Crystal & Symmetry & Method & Enthalpy of formation [eV/atom] \\
\hline
Sc$_{3}$YO$_{6}$ & R3, #146 & PBE & -3.5 \\